First-principles data

When Bi substituting for Sn (site 1 of 3) in Ir5Sn7 in I4mm (1 in 21) is calculated with rev-vdW-DF2, the density of states within about 0.4 eV of the Fermi energy is 0.367 states/eV per atom. When Ba substituting for Rb (10-fold site) in Rb3As2 in C2/c (1 in 18) is calculated with PBEsol, the density of states within about 0.4 eV of the Fermi energy is 0.771 states/eV per atom. We ran r²SCAN on an O$_{i}^{0}$ center in tetragonal MgLa$_{2}$Pd$_{2}$ in P4/mbm, tetragonal (30 atoms per supercell) and found that its density of states within about 0.4 eV of the Fermi energy is 0.646 states/eV per atom. We ran PBEsol on a B$_{O}$ center in rhombohedral La$_{3}$BiO in R$\bar{3}$m, rhombohedral (1-in-7 replacement) and found that its density of states within about 0.4 eV of the Fermi energy is 0.962 states/eV per atom. We ran HSE06 on trigonal Hf$_{6}$CoP$_{2}$ in P31m, trigonal and found that its density of states within about 0.4 eV of the Fermi energy is 0.452 states/eV per atom. We ran LDA on an As$_{Si}$ center in rhombohedral Sc$_{2}$SiTe in R$\bar{3}$m, rhombohedral (1-in-7 replacement) and found that its density of states within about 0.4 eV of the Fermi energy is 0.253 states/eV per atom. We ran MS-PBEl on Ga substituting for Au in Hf5Co2Au in I4/mcm (1 in 4) and found that its density of states within about 0.4 eV of the Fermi energy is 0.968 states/eV per atom. We ran PBEsol on a Fe$_{Ni}$ center in hexagonal VNiP in P$\bar{6}$2m, hexagonal (1-in-9 replacement) (remark: doubtful: the average over energy may be far from the value at the Fermi level itself, and can even change the other way) and found that its density of states within about 0.4 eV of the Fermi energy is 0.936 states/eV per atom. When a Ga$_{La}^{0}$ center in tetragonal La$_{2}$Au$_{4}$Ga$_{3}$Sb in P$\bar{4}$m2, tetragonal (30 atoms per supercell) is calculated with r²SCAN, the density of states within about 0.4 eV of the Fermi energy is 0.431 states/eV per atom. When orthorhombic ordered HfSTe$_{0.5}$Se$_{0.5}$ in Imm2, orthorhombic is calculated with PBEsol, the density of states within about 0.4 eV of the Fermi energy is 0.150 states/eV per atom. When a Ru$_{V}$ center in A15 V$_{3}$Pd (1-in-24 replacement) is calculated with HSE06, the density of states within about 0.4 eV of the Fermi energy is 0.803 states/eV per atom. When a Pt$_{Ni}$ center in rhombohedral Sc$_{4}$IrNiCu$_{2}$ in R$\bar{3}$m, rhombohedral (1-in-4 replacement) is calculated with HSE12s, the density of states within about 0.4 eV of the Fermi energy is 0.535 states/eV per atom. We ran r2SCAN+SOC on cubic Zr$_{3}$InB in Pm$\bar{3}$m, cubic and found that its density of states within about 0.4 eV of the Fermi energy is 0.520 states/eV per atom. When a neutral Zr-on-Mg antisite in MgZr3Ti2 in P4/mmm (24-atom cell) is calculated with HSE06, the density of states within about 0.4 eV of the Fermi energy is 0.902 states/eV per atom. When an Ag$_{Pt}$ center in orthorhombic Sr$_{5}$Pt$_{2}$Sn in Fmmm, orthorhombic (1-in-8 replacement) is calculated with BEEF-vdW, the density of states within about 0.4 eV of the Fermi energy is 0.603 states/eV per atom. When a Pd$_{Sc}^{0}$ center in cubic MgScPdNi in F$\bar{4}$3m, cubic (32 atoms per supercell) is calculated with GAM, the density of states within about 0.4 eV of the Fermi energy is 0.634 states/eV per atom.